DFT results

TaRu2RhAl2 (P4mm, tetragonal), neutral rhodium-on-aluminum antisite defect (next to 5 Al, 4 Rh, 4 Ru and 1 Ta), 48-atom simulation cell by r2SCAN → density of states within about 0.4 eV of the Fermi energy 0.540 states/eV per atom